1. rhombohedral NiAg (R-3m): PET-OMat-S (machine-learned potential) bulk modulus B 125 GPa
2. monoclinic Ta10VCr (C2/m): PET-OMat-S (machine-learned potential) bulk modulus B 188 GPa
3. Mg2PtPd (P4/mmm): PET-OMat-S (machine-learned potential) bulk modulus B 109 GPa
4. rhombohedral In3Ga2P3Sb2 (R3m): PET-OMat-S+D3(BJ) (machine-learned potential) bulk modulus B 53 GPa
5. monoclinic MgCdHgSe3 (Cm): PET-MAD-S 1.6+D3(BJ) (machine-learned potential) bulk modulus B 49 GPa
6. rhombohedral Cd2In3AlO8 (R-3m): PBEsol bulk modulus B 147 GPa
7. tetragonal K2PdH2 (I4/mmm): PET-OMat-S (machine-learned potential) bulk modulus B 18 GPa
8. Ba3Cd3SbAs2H3 (R3): PET-OMAD-S (machine-learned potential) bulk modulus B 40 GPa
9. tetragonal SnGeS4 (P-42c): PET-OMat-S (machine-learned potential) bulk modulus B 22 GPa
10. trigonal SnGeSi4 (P3m1): GFN1-xTB (tight binding) bulk modulus B 74 GPa
11. tetragonal BaEu4La (P4/mmm): SevenNet-l3i5 (machine-learned potential) bulk modulus B 13 GPa
12. monoclinic B3PAsSb (Cm): PET-OMAD-S (machine-learned potential) bulk modulus B 135 GPa
13. CdZn4S5 (R3m): Stillinger-Weber (force field) bulk modulus B 80 GPa
14. tetragonal Hg3SSe2 (I-4m2): PET-OMat-S (machine-learned potential) bulk modulus B 43 GPa
15. hexagonal ScRh3B2 (P6/mmm): HSE06 bulk modulus B 242 GPa
16. ZrTiNbN3 (P3m1): PBEsol bulk modulus B 296 GPa
17. orthorhombic Mg3TeS2 (Cmc21): PET-OMat-S (machine-learned potential) bulk modulus B 47 GPa
18. trigonal NbPd2P2 (P-3m1): PET-OMat-S (machine-learned potential) bulk modulus B 158 GPa
19. Cd4Al (Immm): PET-OMAD-S (machine-learned potential) bulk modulus B 56 GPa
20. CaPt3Al2 (P6/mmm): PBEsol bulk modulus B 147 GPa
21. Al2PBi (I-42d): PET-OMat-S (machine-learned potential) bulk modulus B 56 GPa
22. tetragonal SrCaIr2Si2 (P4mm): PET-OMat-S (machine-learned potential) bulk modulus B 52 GPa
23. orthorhombic TiNb2CN2 (Amm2): PBEsol bulk modulus B 293 GPa
24. rhombohedral In5P2AsSb2 (R3m): MACE-MPA-0 (machine-learned potential) bulk modulus B 50 GPa
25. trigonal HfNb3Ti2N6 (P3m1): PBEsol bulk modulus B 311 GPa
26. monoclinic MgZn3Hg2S5Se (Cm): PET-OMAD-S (machine-learned potential) bulk modulus B 63 GPa
27. tetragonal Co2NiPt2Cu (I4/mmm): PET-OMat-S (machine-learned potential) bulk modulus B 176 GPa
28. tetragonal Mg5InGa (P4/mmm): PBEsol bulk modulus B 42 GPa
29. CaSnC4N4S4 (C2): PBEsol bulk modulus B 30 GPa
30. Cd2Zn3S4Se (Imm2): Stillinger-Weber (force field) bulk modulus B 73 GPa
31. Hg4STe3 (R3m): PET-OMat-S (machine-learned potential) bulk modulus B 35 GPa
32. Li6PO5I (F-43m): SevenNet-l3i5 (machine-learned potential) bulk modulus B 55 GPa